Simulation summary

Y2NiGa2 [C2/m] by r2SCAN => nearest neighbours (Ni–Ga) 2.41 Å, nearest neighbours (Y–Ga) 2.98 Å
YZrCu4 [Pmmm] by r2SCAN => nearest neighbours (Cu–Cu) 2.37 Å, nearest neighbours (Zr–Cu) 2.88 Å, nearest neighbours (Y–Cu) 2.94 Å
tetragonal GaPd4Ca2Ge3 [No. 115] by r2SCAN => nearest neighbours (Pd–Ge) 2.46 Å, nearest neighbours (Pd–Ga) 2.54 Å, nearest neighbours (Ca–Pd) 3.24 Å
La5InSn2 [I4/mcm] by r2SCAN => nearest neighbours (Sn–Sn) 3.16 Å, nearest neighbours (La–Sn) 3.27 Å, nearest neighbours (La–In) 3.51 Å